Q: What does GGA-PBEsol give for Bi2FGaO4 (C2/m)?
A: The mean electron mass is 0.43 electron masses.